amorphous In-Ga-Zn oxide (In:Ga:Zn = 2:3:1), Ga atom (bonded to 4 O at 1.83 to 1.89 Å) (the lower in coupling of 2 such), defect-free, quenched sample 7 by r2SCAN meta-GGA (remark: such values missed their lab check; a learned potential made the glass) => quadrupole coupling C_Q of ⁷¹Ga 16.4 MHz, field-gradient asymmetry η 0.75
amorphous GaZnO_x (Ga/Zn = 5/1), Ga atom (bonded to 4 O at 1.81 to 1.90 Å), defect-free, quenched sample 8 by r2SCAN meta-GGA (remark: such values missed their lab check; a learned potential made the glass) => quadrupole coupling C_Q of ⁷¹Ga -17.7 MHz, field-gradient asymmetry η 0.68
amorphous In-Ga-Zn oxide (In:Ga:Zn = 1:2:1), Ga atom (bonded to 4 O at 1.78 to 1.87 Å), defect-free, quenched sample 6 by HSE06 on r2SCAN geometries (remark: such values missed their lab check; a learned potential made the glass) => quadrupole coupling C_Q of ⁷¹Ga 32.7 MHz
amorphous mixed oxide of indium, gallium and zinc in the atomic proportions 1:4:1, Ga atom (bonded to 5 O; to 6 O without the defect; 3.73 Å from the defect) at an O vacancy (charge 0; the missing O was bonded to 3 In and 1 Ga; nearest metals Ga at 1.6 Å, In at 1.8 Å, In at 2.6 Å, In at 2.7 Å and Ga at 3.2 Å) by LAK on r2SCAN geometries (remark: such values missed their lab check; a learned potential made the glass) => quadrupole coupling C_Q of ⁷¹Ga 17.3 MHz
amorphous GaZnO_x (Ga/Zn = 2/1), Ga atom (bonded to 4 O; 3.58 Å from the defect) at an O vacancy with one H 3.0 Å away (charge -1; as H on metal; the missing O was bonded to 2 Ga and 2 Zn; the metals nearest to the vacant site are Ga at 1.1 Å, Ga at 1.7 Å, Zn at 2.5 Å, Ga at 3.2 Å and Zn at 3.4 Å) by LAK on r2SCAN geometries (remark: such values missed their lab check; a learned potential made the glass; metals trap two of the electrons; includes a lasting rearrangement of the glass) => quadrupole coupling C_Q of ⁷¹Ga 22.6 MHz
amorphous In-Ga oxide (In:Ga = 1:5), Ga atom (bonded to 4 O at 1.82 to 1.89 Å) (the 2nd highest in coupling of 5 such), defect-free, quenched sample 6 by r2SCAN meta-GGA (remark: such values missed their lab check; a learned potential made the glass) => quadrupole coupling C_Q of ⁷¹Ga 10.7 MHz, field-gradient asymmetry η 0.33
amorphous In-Ga oxide (In:Ga = 1:1), Ga atom (bonded to 4 O; 3.87 Å from the defect) at interstitial H (charge +1; as a hydroxyl; nearest metals In at 2.4 Å, Ga at 2.4 Å, Ga at 2.5 Å, In at 2.6 Å and In at 3.8 Å) by r2SCAN meta-GGA (remark: such values missed their lab check; a learned potential made the glass) => quadrupole coupling C_Q of ⁷¹Ga 16.4 MHz, field-gradient asymmetry η 0.58
amorphous-phase Ga$_{2}$O$_{3}$, Ga atom (bonded to 4 O; 3.70 Å from the defect) at an O vacancy holding one H (charge +1; as H on metal; the missing O was bonded to 3 Ga; nearest metals Ga at 1.8 Å, Ga at 2.2 Å, Ga at 2.3 Å, Ga at 3.1 Å and Ga at 3.6 Å) by HSE06 on r2SCAN geometries (remark: such values missed their lab check; a learned potential made the glass; the sign means little, as η is near 1) => quadrupole coupling C_Q of ⁷¹Ga -13.5 MHz
amorphous mixed oxide of indium, gallium and zinc in the atomic proportions 3:2:1, Ga atom (bonded to 4 O; 3.31 Å from the defect) at an O vacancy holding one H (charge -1; as H on metal; the missing O was bonded to 2 In, 1 Ga and 1 Zn; nearest metals Ga at 1.9 Å, Zn at 2.1 Å, In at 2.2 Å, In at 2.4 Å and In at 3.6 Å) by HSE06 on r2SCAN geometries (remark: such values missed their lab check; a learned potential made the glass; it may ionize in a larger cell; metals trap two of the electrons, and in HSE06 such forms are almost never as stable as charge +1) => quadrupole coupling C_Q of ⁷¹Ga 16.8 MHz
InGaZnO$_{4}$ in a low-density amorphous state at 5.24 g/cm³, Ga atom (bonded to 4 O; 3.85 Å from the defect) at an O vacancy with one H 2.3 Å away (charge +1; as H on metal; the missing O was bonded to 1 In, 1 Ga and 1 Zn; the metals nearest to the vacant site are In at 2.1 Å, Zn at 2.4 Å, Ga at 3.3 Å, In at 3.5 Å and Zn at 3.7 Å) by HSE06 on r2SCAN geometries (remark: such values missed their lab check; a learned potential made the glass; includes a lasting rearrangement of the glass) => quadrupole coupling C_Q of ⁷¹Ga -18.0 MHz
amorphous mixed oxide of indium, gallium and zinc in the atomic proportions 1:3:2, Ga atom (bonded to 5 O; 3.94 Å from the defect) at an O vacancy (charge +2; the missing O was bonded to 1 In and 2 Ga; nearest metals In at 2.2 Å, Ga at 2.4 Å, Ga at 2.8 Å, Ga at 2.9 Å and Zn at 3.0 Å) by r2SCAN meta-GGA (remark: such values missed their lab check; a learned potential made the glass) => quadrupole coupling C_Q of ⁷¹Ga -16.7 MHz, field-gradient asymmetry η 0.76
amorphous In-Ga-Zn oxide (In:Ga:Zn = 3:1:1), Ga atom (bonded to 5 O at 1.86 to 2.01 Å), defect-free, quenched sample 7 by HSE06 on r2SCAN geometries (remark: such values missed their lab check; a learned potential made the glass) => quadrupole coupling C_Q of ⁷¹Ga -10.1 MHz